DFT results

Compound	Symmetry	Method	Remark	ΔE_mix vs. Cm Sc4InAl2N7 and Cm Sc4InB2N7 [meV/atom]
AlBInN7Sc4	Cm, #8	PBE	doubtful: the cell and its end members may not have kept one structure	91.37